compound & system & functional & remark & result \\
\hline
amorphous oxide of In and Ga in the atomic ratio 1:1 & In atom (bonded to 5 O at 2.08 to 2.21 Å), no defects, quench #3 & LAK on r2SCAN geometries & such values missed their lab check, which had only other elements; a learned potential made the glass & ¹¹⁵In C_Q -147 MHz \\
amorphous InGaZnO4 of low density (5.53 g/cm³) & In atom (bonded to 5 O and 1 H; to 5 O without the defect; 2.07 Å from the defect) at an O vacancy holding one H (charge +1; as H on metal; the missing O was bonded to 3 In and 1 Ga; nearest metals Ga at 1.9 Å, In at 2.2 Å, In at 2.4 Å, In at 2.6 Å and Zn at 3.3 Å) & LAK on r2SCAN geometries & such values missed their lab check, which had only other elements; a learned potential made the glass; includes a lasting rearrangement of the glass; the sign means little, as η is near 1 & ¹¹⁵In C_Q 246 MHz \\
amorphous In-Ga-Zn oxide (In:Ga:Zn = 2:2:1) & In atom (bonded to 6 O; 3.41 Å from the defect) at interstitial H (charge +1; as a hydroxyl; nearest metals Ga at 2.3 Å, Ga at 2.5 Å, Ga at 2.5 Å, In at 2.6 Å and Zn at 3.0 Å) & r2SCAN & such values missed their lab check, which had only other elements; a learned potential made the glass & ¹¹⁵In C_Q 156 MHz; asymmetry η_Q of the quadrupole coupling tensor 0.32 \\
amorphous oxide of In and Zn in the atomic ratio 1:1 & In atom (bonded to 6 O at 2.05 to 2.26 Å), no defects, quench #4 & LAK on r2SCAN geometries & such values missed their lab check, which had only other elements; a learned potential made the glass & ¹¹⁵In C_Q -194 MHz \\
non-crystalline In–Ga–Zn oxide with [In]:[Ga]:[Zn] = 1:2:1 & In atom (with a share of the trapped electrons; neighbours O at 2.11, 2.19, 2.34 and 2.43 Å; H at 2.22 Å; nearest metal Ga at 2.60 Å; 2.13 Å from the defect) at an O vacancy holding one H (charge -1; as H on metal; the missing O was bonded to 1 In, 1 Ga and 1 Zn; nearest metals Ga at 1.7 Å, In at 2.1 Å, Zn at 2.5 Å, Ga at 2.9 Å and Ga at 3.1 Å) & r2SCAN & such values missed their lab check, which had only other elements; a learned potential made the glass; it may ionize in a larger cell; metals trap two of the electrons, and in HSE06 such forms are almost never as stable as charge +1 & ¹¹⁵In C_Q -369 MHz; asymmetry η_Q of the quadrupole coupling tensor 0.34 \\
amorphous oxide of In and Zn in the atomic ratio 1:2 & In atom (bonded to 6 O; 3.80 Å from the defect) at an O vacancy (charge 0; the missing O was bonded to 4 In; nearest metals In at 1.7 Å, In at 1.8 Å, In at 2.5 Å, Zn at 2.9 Å and In at 2.9 Å) & r2SCAN & such values missed their lab check, which had only other elements; a learned potential made the glass; includes a lasting rearrangement of the glass & ¹¹⁵In C_Q 274 MHz; asymmetry η_Q of the quadrupole coupling tensor 0.59 \\
non-crystalline In–Ga–Zn oxide with [In]:[Ga]:[Zn] = 5:1:3 & In atom (bonded to 6 O at 2.08 to 2.39 Å), no defects, quench #2 & r2SCAN & such values missed their lab check, which had only other elements; a learned potential made the glass & ¹¹⁵In C_Q -103 MHz; asymmetry η_Q of the quadrupole coupling tensor 0.44 \\
non-crystalline In–Ga–Zn oxide with [In]:[Ga]:[Zn] = 4:1:1 & In atom (bonded to 6 O; 4.00 Å from the defect) at interstitial H (charge -1; as H on metal; nearest metals Zn at 1.6 Å, In at 1.8 Å, In at 3.0 Å, Ga at 3.2 Å and In at 3.2 Å) & LAK on r2SCAN geometries & such values missed their lab check, which had only other elements; a learned potential made the glass; usually not the lowest form at this charge & ¹¹⁵In C_Q -101 MHz \\